Computed values

r²SCAN run on MgCdB2O5 (Pc) finished: enthalpy of formation = -2.42 eV atom⁻¹